RPBE on r2SCAN geometries predicts that Mo dissolved in tetragonal TiAl3 [I4/mmm] (chemical potentials bounded by the elemental phases or spontaneous vacancy formation, competing compounds not considered) (remark: the same calculation in r2SCAN missed its lab check; this route is in doubt) has an equilibrium activation energy of diffusion by Al vacancies, from its most stable site (Ti-rich) of 2.86 eV and an equilibrium activation energy of diffusion by Al vacancies, from its most stable site (Al-rich) of 5.45 eV.

DFT (r2SCAN) predicts that Si dissolved in cubic Al3Sc [Pm-3m] (chemical potentials bounded by the elemental phases or spontaneous vacancy formation, competing compounds not considered) (remark: this method missed its lab check) has an equilibrium activation energy of diffusion by Al vacancies, from its most stable site (Al-rich) of 2.49 eV and an equilibrium activation energy of diffusion by Al vacancies, from its most stable site (Sc-rich) of 1.84 eV.